- isolated Al atom on suspended defect-free single-layer 2H-WSe2, strained 4% biaxially in tension: rev-vdW-DF2 on r²SCAN+rVV10 geometries (remark: the same calculation in r2SCAN+rVV10 missed its lab check; at its deepest site the atom has taken the place of one W, which it pushed off) depth of the deepest binding site below the free-atom energy (positive if bound) 1.14 eV
- SiH2Cl(ads) on Si-terminated t-WSi2(112) with preadsorbed Si (9.6 nm⁻²), in-plane cell area 1.24 nm²: rev-vdW-DF2 (remark: the surface itself rearranges) total net Bader charge summed over the adsorbate atoms -0.15 e, adsorption-induced work function change 0.04 eV, highest harmonic vibrational frequency of the adsorbate 2124 cm^-1
- non-crystalline In–Ga–Zn oxide with [In]:[Ga]:[Zn] = 2:3:1, O atom (bonded to 1 In and 2 Ga; 2.98 Å from the defect) at interstitial H (charge +1; as a hydroxyl; nearest metals Ga at 2.6 Å, Zn at 2.6 Å, In at 2.7 Å, In at 2.7 Å and In at 2.7 Å): r2SCAN (remark: such values missed their lab check; a learned potential made the glass; the structure isn't a minimum in HSE06; includes a lasting rearrangement of the glass) ¹⁷O NMR quadrupolar coupling parameter C_Q 5.35 MHz, electric field gradient asymmetry parameter 0.44
- adsorbate-free Cu(110), reaction NH3 → NH2* + H* (dissociative adsorption), A = 1.08 nm² per surface cell: r²SCAN+rVV10 R(H-N) in the transition-state geometry, bond broken 1.61 angstrom, lower bound on the imaginary vibrational wavenumber of the transition state 1171 cm^-1
- clean (0001) surface of cobalt, Cl atom (in Cl4W; bonded to W, and to Co of the surface; one of 3 alike) of the adsorbed product of the step WCl5 → WCl4* + Cl*, at a coverage of 1.19/nm²: r²SCAN ΔSCF on r²SCAN+rVV10 geometries (remark: not checked against measurements; the program warned about the relaxation's electronic state; the product may have lower forms) Cl 2p3/2 BE shift (after adding the work function of the surface without adsorbates, reference: Cl attached to H in HCl vapor) -3.78 eV, Cl 2p3/2 BE shift, initial-state part (adsorbate-free surface WF added, reference: Cl bonded to H in gas-phase HCl) 0.47 eV, Cl 2p3/2 BE shift due to final-state effects, referenced to Cl bound to H in HCl vapor (WF of the adsorbate-free surface added to the BE) -4.25 eV
- otherwise clean GaAs(110), strained by +3.0% in its plane, reaction H* + H* → H2(g) (recombinative desorption) at two bonded surface atoms (Ga-H and As-H), 1.44 nm² cell: rev-vdW-DF2//r²SCAN+rVV10 (remark: r2SCAN+rVV10 missed its lab check on barriers; a higher saddle may lie on the way) E_act 1.31 eV, activation energy of the reverse reaction starting from the adsorbed products 1.33 eV
- Si(111) slab with every first-layer Si terminated by a single CH3, O atom (in HO2Ru; bonded to Ru) of reacted RuO4 (split into HORu (with H from the slab, on C) and 3 × O (on Si)), at a coverage of 0.87/nm²: HSE06 ΔSCF on r²SCAN+rVV10 geometries (remark: its lab check passed, but had no case like this; other products may be lower; less sure, as electrons probably drifted into a level that the hole pulls down) O 1s BE (vs. E_vac of the adsorbate-free surface, one-point calibration to experiment) 533.59 eV
- amorphous In-Ga-Zn oxide (In:Ga:Zn = 1:2:1), Zn atom (bonded to 4 O; 3.78 Å from the defect) at an O vacancy holding one H (charge +1; as H on metal; the missing O was bonded to 2 In, 1 Ga and 1 Zn; nearest metals Zn at 2.0 Å, In at 2.2 Å, In at 2.3 Å, Ga at 2.5 Å and In at 3.3 Å): r2SCAN (remark: not checked against measurements; a learned potential made the glass; without the cell's charged background, about 0.2 eV higher per unit of positive charge; with the core hole its sign may differ) ΔEB(Zn 1s, initial state) with respect to the pristine-film Zn average 0.42 eV, Zn 1s binding energy shift in the initial-state approximation, relative to the same atom without the defect -0.01 eV
- perovskite NaTaO3, (111) film at +2% biaxial strain, space group P21/c, pseudocubic axes a ≤ b ≤ c, single domain at 0 K and fixed strain: LDA (remark: the same calculation in r2SCAN+rVV10 missed its lab check; the soft mode is very sensitive to the pseudopotentials) effective dielectric constant perpendicular to the film plane over a ±1 MV/cm field range 125, P(1 MV/cm) − P(0) along the film normal 10.97 μC/cm², out-of-plane energy storage density at 1 MV/cm 5.12 J/cm³
- (101) surface of α-cristobalite SiO2 with 4.9 Q³ silanols/nm², band of the O-H stretch of OH bonded to Si (one mode per cell) at the reacting site before the step Hf-O-H* + ZrCl4 → Hf-O-ZrCl3* + HCl (earlier: HfCl4 binds at O-H and loses Cl as HCl, then H2O replaces the grafted group's Cl with OH, releasing HCl (three times)), in-plane cell area of 1.6 nm²: r²SCAN+rVV10 (remark: not checked against measurements) IR band intensity per simulation cell (electric field along the surface normal) 7.2 km/mol
- ordered Mg0.5Zn0.5Se (P-4m2, No. 115), Pb_Mg defect, atomically ordered alloy: r²SCAN+rVV10 closest lead–selenium distance, charge state 0 2.88 angstrom, Pb dopant offset from the lattice site at q = 0 0.03 angstrom
- amorphous Ga-Zn oxide (Ga:Zn = 1:5), O atom (bonded to 4 Zn; 3.93 Å from the defect) at interstitial H (charge +1; as a hydroxyl; nearest metals Zn at 2.4 Å, Ga at 2.5 Å, Zn at 2.6 Å, Ga at 2.6 Å and Zn at 2.8 Å): r2SCAN (remark: such values missed their lab check; a learned potential made the glass) ¹⁷O NMR quadrupolar coupling parameter C_Q 1.82 MHz, electric field gradient asymmetry parameter 0.65
- reaction Ti(N(CH3)2)2Cl2* → Ti(N(CH3)2)2Cl* + Cl* on Al-terminated γ-TiAl(110) precovered with 3.7 CH3CH(CH2)CH3 per nm², in-plane cell area 1.37 nm²: harmonic transition-state theory on optB88-vdW//rev-vdW-DF2 (remark: the same calculation in rev-vdW-DF2 missed its lab check on clean surfaces' barriers; the surface itself rearranges; the layer rearranges into a higher form than its reference, and a lower one may exist; may include a further rebuilding of the surface; getting through the layer probably has a higher barrier; may be too fast, as any rise to the separated fragments isn't counted) log10 of the forward rate coefficient in s⁻¹ at 200 °C -10.4, log10 of the forward rate coefficient in s⁻¹ at 300 °C -7.1, log10 of the forward rate coefficient in s⁻¹ at 400 °C -4.8, log10(sr) at 300 °C, with sr the reactive sticking coefficient without blocking by the layer -18.5
- α-quartz GeO2 (P3121, No. 152), F_O-Si_Ge, charge 0, spin 1/2, about C1 symmetry, nucleus: O with 2 Ge at 1.74 to 1.78 Å, 1.78 Å from the atom with the most spin: HSE06 (remark: this charge is never the stable one) ¹⁷O principal hyperfine coupling constant (smallest in magnitude) -39.1 MHz, ¹⁷O principal hyperfine coupling constant (middle by magnitude) -40.6 MHz, ¹⁷O A-tensor eigenvalue of largest magnitude -104 MHz, core-polarization contribution to the ¹⁷O isotropic hyperfine coupling constant 17.1 MHz
- amorphous Ga-Zn mixed oxide with a molar Ga-to-Zn ratio of 1:1, O atom (bonded to 2 Ga and 2 Zn; to 2 Ga and 1 Zn without the defect; 2.77 Å from the defect) at an O vacancy holding one H (charge -1; as H on metal; the missing O was bonded to 2 Ga and 1 Zn; nearest metals Ga at 1.2 Å, Ga at 1.7 Å, Zn at 2.7 Å, Ga at 3.5 Å and Zn at 3.6 Å): r2SCAN (remark: not checked against measurements; a learned potential made the glass; metals trap two of the electrons; without the cell's charged background, about 0.2 eV higher per unit of positive charge; with the core hole its sign may differ) ΔEB(O 1s, initial state) with respect to the pristine-film O average -0.42 eV, O 1s binding energy shift in the initial-state approximation, relative to the same atom without the defect -0.10 eV
- a free-standing (001) film of 6 cation layers cut from polar orthorhombic (Pca21) Hf0.5Zr0.5O2, polar axis c, Hf and Zr in alternate planes, 1×2 cell, with 2 × (OH⁻ added on the positive face and H⁺ added on the negative face), doped with 1 Ba for Hf and 1 O vacancy per 53 Å² cell, dopants in the outermost cation layer at the polarization's negative face: one-shot HSE06 on r²SCAN+rVV10 orbitals and geometries (remark: not checked against measurements; sensitive to the arrangement of H; the k-mesh can miss a band edge) ionization potential E_vac − E_VBM at the positively polarized surface 7.54 eV, ionisation energy at the polarisation's negative face 7.11 eV, electron affinity of the positive polar surface 2.20 eV, electron affinity (negative polarization face) 1.77 eV, calculated band gap (counting any surface states) 5.34 eV